Calculated properties

crystal, system, functional, maximum displacement magnitude u_max among sheet atoms [Å], net magnetic moment [μB]
"one CH4 molecule on free-standing monolayer h-BN with a ten-atom, two-ring pore whose 8 edge atoms are each terminated by one H", "the relaxed defect's two sides differ, and one is called the upper, in its physisorption well on the upper side on the way in", r²SCAN+rVV10, 0.66, 0.00